r2SCAN meta-GGA gives Al₂CrV₃ [Cmmm, #65] a logarithmic derivative of the magnetic moment with respect to volume of 2.29 and a bulk modulus of 107 GPa.
r2SCAN meta-GGA gives YMnCoC2 [I-4m2] a logarithmic derivative of the magnetic moment with respect to volume of 4.39 and a bulk modulus of 160 GPa.
Experimentally, Ni3Al (Pm-3m) has a bulk modulus of 179 GPa (from single-crystal elastic moduli). r2SCAN meta-GGA gives L12 trinickel aluminide a logarithmic derivative of the magnetic moment with respect to volume of 1.03 and a bulk modulus of 202 GPa.
r2SCAN meta-GGA predicts that Co₅Se₈ [F-43m, #216] has a logarithmic derivative of the magnetic moment with respect to volume of 1.99 and a bulk modulus of 69.4 GPa.
r2SCAN meta-GGA predicts that MgVPd2 [P4/mmm] has a logarithmic derivative of the magnetic moment with respect to volume of 1.29 and a bulk modulus of 126 GPa.
r2SCAN meta-GGA gives Cr2Pd6Au [Fmmm] a logarithmic derivative of the magnetic moment with respect to volume of 0.67 and a bulk modulus of 164 GPa.
r2SCAN meta-GGA gives GaFe₄Zr [F-43m, #216] a logarithmic derivative of the magnetic moment with respect to volume of 1.69 and a bulk modulus of 106 GPa.
r2SCAN meta-GGA predicts that CoMg₃Y [P2₁/m, #11] has a logarithmic derivative of the magnetic moment with respect to volume of 2.37 and a bulk modulus of 44.3 GPa.
r2SCAN meta-GGA predicts that RhSc₆Te₂ [P-62m, #189] has a logarithmic derivative of the magnetic moment with respect to volume of 3.30 and a bulk modulus of 77.2 GPa.
r2SCAN meta-GGA predicts that RhNiCa [Imma, #74] has a logarithmic derivative of the magnetic moment with respect to volume of 14.0 and a bulk modulus of 114 GPa.
r2SCAN meta-GGA predicts that Hf₄N₃ [R3m, #160] has a logarithmic derivative of the magnetic moment with respect to volume of -0.32 and a bulk modulus of 226 GPa.
r²SCAN+U gives CuMn(PO4)2 [P21/m] a logarithmic derivative of the magnetic moment with respect to volume of -0.49 and a bulk modulus of 22.8 GPa.